[rev-vdW-DF2] adsorbed AlH2(CH3) on Al/Ru-terminated RuAl(110) (remark: a bond is so stretched that an adsorbate may be little more than its pieces): shortest Al–Ru bond length between adsorbate and surface = 2.47 Å, shortest Al-Al bond length at the adsorbate/surface interface = 2.92 Å, shortest H–Ru bond length between adsorbate and surface = 1.66 Å, Al-C bond length of the adsorbed species = 1.95 Å, C-H bond length of the adsorbed species = 1.10 Å, Al-H bond length of the adsorbed species = 2.02 Å